Computed values

r2SCAN-D4/SMD//B3LYP-D4 run on Si-O bond breaking by HF + H₃O⁺ (aqueous, SiO_xN_y cluster model Si(OH)₃-OSi(NH₂)₃), microsolvated by 3 additional H2O, c(preassociated etchant) = 1 mol/L, associative path (remark: this method missed its lab check) finished: G(reactant complex) − G(separated reactants) at 25 °C = -39.7 kJ mol⁻¹, Gibbs free energy of the first transition state (Si-F bond formation) relative to the separated reactants at 25 °C = -4.9 kJ mol⁻¹, ΔG(separated reactants → intermediate adduct) at 25 °C = -35.3 kJ mol⁻¹, free energy of the second transition state (Si–O bond breaking and hydrogen transfer) with respect to the isolated reactants at 25 °C = -14.5 kJ mol⁻¹, product-complex free energy at 25 °C, referenced to the free reactants = -47.3 kJ mol⁻¹
r2SCAN + a Boltzmann size-effect model run on Lu2Ni2In (space group Cmmm), (110) top surface, current along [001], single crystal with fully diffuse surfaces, with the a axis shorter than b (remark: not checked against measurements; its bulk resistivity comes from a calculation that missed its lab check) finished: resistivity of a 5 nm wide square wire at 295 K = 22.2 uOhm cm, resistivity of a 10 nm wide square wire at 295 K = 17.6 uOhm cm, resistivity of a 20 nm wide square wire at 295 K = 14.9 uOhm cm